DFT results

Within PBEsol, rocksalt CrC (+0.8% equibiaxial strain in (110)) is found to have a density of states within about 0.2 eV of the Fermi level of 1.099 states/eV per atom, a mean Fermi velocity of 2.716 10⁵ m/s, a spin polarisation near the Fermi level of 39.92 %, a largest spin moment on one atom of 0.749 μB, an energy relative to the unstrained cell of 1.776 meV/atom and a mean in-plane stress, positive in tension of 4.140 GPa.
Within PET-OMat-S (machine-learned potential), W3CuAl2 [P2/m] (remark: without LO-TO splitting) is found to have a highest zone-center phonon frequency of 339 cm-1.
Within PET-OMAD-S (machine-learned potential), InAl5As3P3 [No. 156] is found to have a volume of 22 Å³/atom.
ordered Rb0.5K0.5MgP [No. 99] was studied in DD-RSH-CAM, where its calculated smallest direct gap equals 2.628 eV.
Within AM05, ordered Ag2PbSTe1.5Se0.5 [No. 1] (in the unit cell of Ag4Sn2S2Te3Se) is found to have a calculated band gap of 0.0 eV.
BaInAs [No. 156] (in the unit cell of BaInSb) was studied in r²SCAN, where its mean distance to the nearest neighbour equals 3.117 Å and its mean distance from the As site to its 3 nearest neighbours equals 3.003 Å.
CaLaCoCu [Amm2] was studied in HSE06, where its density of states within about 0.2 eV of the Fermi level equals 0.597 states/eV per atom.
Within PBEsol, Sc2IrCu [Fm-3m] (+1.6% biaxial strain in the (110) plane) is found to have a density of states within about 0.2 eV of the Fermi level of 0.597 states/eV per atom, a mean Fermi velocity of 4.779 10⁵ m/s, an energy relative to the unstrained cell of 5.213 meV/atom and a mean in-plane stress, positive in tension of 3.176 GPa.
TaNb3AsBi3 [No. 25] (uniaxial strain ε = -1.2% along [010]) was studied in HISS, where its volume equals 21 Å³/atom.
Within PBEsol, ordered Cd0.2Mg0.2Zn0.6S0.2Te0.8 [No. 8] is found to have a hole mass (harmonic mean over directions) of 0.236 m_e, a shear modulus (Hill average) of 19.48 GPa, a Young's modulus (Hill average) of 51.53 GPa, a highest zone-centre vibration of the computed cell of 302.1 cm⁻¹, an energy of mixing from CdZn4STe4 and CdMg4STe4 in the Imm2 structure of 14.18 meV/atom and a Poisson's ratio (Hill average) of 0.323.
Within HSE06+BSE, tetragonal SrHfO3 (-0.75% equibiaxial strain in (110)) is found to have a binding energy of the lowest direct exciton of 0.556 eV and a refractive index at 589 nm with excitons of 2.132.
ordered Mg0.25Zn0.75O [No. 215] was studied in WC, where its volume equals 12 Å³/atom.
Within r²SCAN, TiAlC2 [No. 123] (in the unit cell of HfAlC2) is found to have a density of states within about 0.2 eV of the Fermi level of 0.555 states/eV per atom, a mean Fermi velocity of 4.307 10⁵ m/s, a Drude plasma energy (mean over directions) of 5.235 eV, a Drude plasma energy (in the basal plane) of 5.038 eV, a Drude plasma energy (along c) of 5.608 eV and a resistivity times mean free path, ρλ (mean over directions) of 8.548 10⁻¹⁶ Ω m².
MgZnRb2F6 [Fm-3m] was studied in r²SCAN, where its lowest optical phonon at the zone centre (negative if imaginary) equals 112.5 cm⁻¹, its mean electronic relative permittivity equals 2.248, its long-wavelength refractive index (mean over directions) equals 1.499 and its birefringence (extraordinary less ordinary index) equals 0.000.
Within PBEsol, Li2ZnGeS4 [I-42m] (remark: doubtful) is found to have a mean electron effective mass of 0.27 m_e.
Within OFR2, NiTa [No. 129] is found to have a formation energy of -0.2 eV/atom.
ordered Zn0.2Hg0.8Se0.4Te0.6 [No. 119] was studied in MACE-MPA-0 (machine-learned potential), where its volume equals 33 Å³/atom.
CrNbHfN3 [Imm2] was studied in PBEsol+DMFT, where its largest lasting moment of a d shell in the paramagnet equals 2.441 μB and its largest instantaneous moment of a d shell equals 2.825 μB.
Ti3Ir2NiAl3 [P-62m] was studied in r²SCAN, where its lattice constant a equals 7.111 Å, its lattice constant c equals 3.020 Å, its density equals 8.381 g/cm³ and its mean distance to the nearest neighbour equals 2.547 Å.
Within r²SCAN, CdHg2In3Sb3Se3 [No. 8] (in the unit cell of CdHg2In3Sb3S3) is found to have a lowest optical phonon at the zone centre (negative if imaginary) of 17.86 cm⁻¹.
Within rVV10, PtSnSe4 [No. 12] is found to have a volume of 25 Å³/atom.
ordered Sc0.625In0.375N [No. 166] was studied in PBEsol, where its static dielectric constant equals 44.
Within PBEsol, Zr2AgCu [No. 99] is found to have a volume of 18 Å³/atom.
CuAl5 [No. 12] was studied in r²SCAN, where its density equals 3.635 g/cm³, its mean distance to the nearest neighbour equals 2.740 Å, its lattice constant a equals 4.814 Å, its lattice constant b equals 8.371 Å, its lattice constant c equals 4.763 Å and its β of the conventional cell equals 109.2 °.